Computed values

Formula & Space group & System & Functional & Remark & Result \\
\hline
OsAl & Pm-3m, cubic & paired Os and Al vacancies & PBEsol + transition-state theory with r2SCAN vibrations & the same calculation in r2SCAN missed its lab check on diffusion in compounds; its lowest form is 2 × Os vacancy plus Os on Al's site; a lower path may exist; an unusually large prefactor, for which the harmonic approximation is untested & log₁₀ of the defect's own diffusivity (cm²/s, not multiplied by defect concentration) at 300 °C -25.6 \\
BO(ads) on Ir(111) & - & - & optB88-vdW//rev-vdW-DF2 & the same calculation in rev-vdW-DF2 missed its lab check & energy of formation from BH3(g), H2O(g) and H2(g) -2.05 eV \\
Si(111) with one H bonded to every outermost Si atom & - & etch step (*Si)3SiH + HCl(g) → (*Si)3SiCl + H2(g) (HCl replacing H), 1.15 nm² surface cell & RPBE//r2SCAN+rVV10 & r2SCAN+rVV10 missed its lab check on barriers & energy barrier from the adsorbed state 1.52 eV; TS energy relative to separated reactants 1.57 eV; reverse activation barrier relative to the adsorbed products 2.21 eV; overall barrier including desorption (largest rise from any state to a later one) 1.57 eV \\
aqueous-phase Ta–N bond scission by F⁻ in the model cluster TaO(OH)2-NHTaO(OH)2 for the oxidised surface of tantalum nitride & - & microsolvated by 3 extra waters, 1 mol/L etchant, metal binds the entering ligand first & LC-ωPBE-D3(BJ)/SMD//B3LYP-D4 & this method missed its lab check; the metal has fewer neighbors than in many solids, so may react far more easily than its film; the metal may hold too few waters; ωB97M-V's barriers on metals are below measured ones; forms with a further bridge, which can be much lower, were left out & ΔG‡ at 25 °C (maximum rise in G from the reactants or any prior minimum) 53.7 kJ/mol; log10 k (Eyring, per bond, k in s⁻¹, 25 °C, 1 M etchant) 3.4 \\
wurtzite Al0.67Sc0.33N doped with 16.7% Ga on the cation sites & - & zero pressure, single Al24Sc16Ga8N48 SQS realization, uniform (no nucleation or domain walls) switching through the layered hexagonal structure & DFT-LDA & not checked against measurements & polarization switching barrier 83.5 meV per formula unit; energy offset of the reversed-polarization state from the starting state, without dopant migration 2.1 meV per formula unit \\
vacuum-separated HfO2 (100) slab containing 4 cation planes and constructed from the non-centrosymmetric orthorhombic structure (space group Pca2_1) & - & polar axis along c, in-plane lattice parameters relaxed, areas refer to the as-cut cell, clean surfaces & r2SCAN+rVV10 & not checked against measurements; the film left that phase as it relaxed, and what it became depends on the search; the k-mesh can miss a band edge & ionization energy averaged over both surfaces 8.57 eV; electron affinity averaged over both surfaces 3.77 eV; calculated electronic band gap (counting any surface states) 4.79 eV \\
AlN(10-10) surface without adsorbates & - & reaction Si (adatom) + Al (top layer) → Si (top layer) + Al (adatom) (an adatom's exchange into the top layer), 1.23 nm² surface cell & r2SCAN+rVV10 & not checked against measurements & activation energy barrier (Ea) 1.59 eV; reverse activation energy 1.54 eV \\
AlN(0001) with 75% of the surface Al atoms bearing NH2 and 25% bearing NH3 & - & reaction N-H* + SiMe2(NMe2)2 → N-SiMe2(NMe2)* + HNMe2 (SiMe2(NMe2)2 = bis(dimethylamino)dimethylsilane), 1.00 nm² supercell, gas pressure 10 Pa & transition-state theory on r2SCAN+rVV10 & this method missed its lab check on sticking probabilities; includes a surface proton's move; the polar slab has an unscreened field & log10 of the backward rate constant (s⁻¹) at 250 °C -5.4 \\
diamond (carbon) & - & substitutional Er impurity, charge state -1, free-carrier scattering neglected, defect concentration 1 × 10²⁰ cm⁻³, T = 300 K, RTA & PBEsol (partly with r2SCAN force constants) + T-matrix and Boltzmann transport & the same calculation in r2SCAN missed its lab check on dopants that give free carriers; from a small supercell, whose images affect the defect strongly & cut-off frequency below which phonon modes account for 50% of the lattice heat conduction 12 THz; phonon mean free path ℓ at which the normalised accumulated κ is 50% 100 nm \\
one Cr atom on a free-standing trigonal-prismatic (1H) WS2 monolayer missing two adjacent S atoms from its upper face & - & - & RPBE on r2SCAN+rVV10 geometries & the same calculation in r2SCAN+rVV10 missed its lab check & binding energy at the most stable site, relative to the free atom (positive = bound) 2.21 eV; energy at the top of the pass-through barrier, relative to the atom far from the sheet 1.15 eV; energy at the most stable site relative to an adatom on the pristine sheet -1.67 eV; energy at the through-sheet saddle point with respect to an adatom on the defect-free sheet 1.69 eV \\
barium–tantalum neutral-atom pair in isolation & - & lowest electronic state found, classical scattering, repulsive part of the potential, vs. center-of-mass energy & scalar-relativistic r2SCAN & not checked against measurements & transport cross section at 100 eV 5.79 Å²; transport cross section at 300 eV 3.75 Å²; transport cross section at 1000 eV 2.15 Å²; transport cross section at 3000 eV 1.21 Å² \\
a-Al2O3 with an OH site density of 7.2 sites/nm² & - & full inhibitor layer of chlorotrimethylsilane (bound by SiMe3Cl + H* → SiC3H9* + HCl), 1.11 nm² supercell, coverage of 2.7 molecules/nm² & optB88-vdW//r2SCAN+rVV10 & r2SCAN+rVV10 missed its lab check on layers' densities and losses; one patch of a glass that a learned potential made; the slab has a lower form & mean ΔE_rxn per molecule -0.49 eV; reaction energy of putting back the most weakly held molecule -0.46 eV \\